According to DFT-r2SCAN, Ca3Pt2 [R-3] has an elastic tensor component C15 of -1.2 GPa.
At the r2SCAN+U level, Ba2MnF6 [I4/mmm] shows an elastic tensor component C11 of 129 GPa, an elastic tensor component C12 of 25.6 GPa, an elastic tensor component C13 of 46.6 GPa, an elastic tensor component C33 of 65.4 GPa, an elastic tensor component C44 of 25.3 GPa and an elastic tensor component C66 of 18.1 GPa.
According to DFT-r2SCAN, BeAs2 [C2/c] has an elastic tensor component C46 of 0.0 GPa.
At the r2SCAN+rVV10 level, KSb2 [C2/m] shows an elastic tensor component C46 of -0.3 GPa.